Simulation summary

At the r2SCAN+rVV10 level, the etch step H(g) → H (on the site's own Si), with the surface's Si-C parted (the first reaction of H• near the Si-O back bond of (*CH2)2(*O)SiF; CH2 in place of two of the site's O neighbours) on α-cristobalite SiO₂(101) slab terminated by 4.9 single Si–OH groups per nm² of surface (1.63 nm² cell) (remark: so low a frequency is only rough) shows a lower bound on the imaginary frequency of the transition state of 182 cm^-1. According to r2SCAN+rVV10, the reaction Si-H* + GaEt3 → Si-Et* + GaHEt2 (ligand's swap with surface hydrogen) on H/Si(100)-(2×1) with one H at each end of every dimer (1.18 nm² cell) (remark: so low a frequency is only rough) has a lower bound on the imaginary frequency of the transition state of 173 cm^-1.